r2SCAN meta-GGA gives Sm3AuO6 (P-1) a hole mass 7° off the ab-plane normal of 1.5 mₑ, a hole effective mass m_h* at 5° from [010] of 1.8 mₑ and a hole effective mass at 5° from the a axis of 4.6 mₑ. r2SCAN meta-GGA predicts that Am2O2I (C2/m, no. 12) has an electron occupation of the 6d subshell per americium atom of 1.2, an E_F-referenced center of mass of the occupied Am 6d partial DOS of -4.77 eV, an electron occupation of the 5f subshell per americium atom of 6.6, an E_F-referenced center of mass of the occupied Am 5f partial DOS of -0.68 eV, an electron occupation of the 2p subshell per oxygen atom of 4.7 and an E_F-referenced center of mass of the occupied O 2p partial DOS of -4.64 eV. r2SCAN meta-GGA predicts that In2Te2Se (I4_1md, no. 109) has a r2SCAN E_g w/o SOC of 1.54 eV. r2SCAN meta-GGA predicts that SrAgAu2Ga2 (P-3m1, no. 164) has a worst-axis resistivity scaling figure of merit ρ_0 × λ of 32.8 ×10⁻¹⁶ Ω m².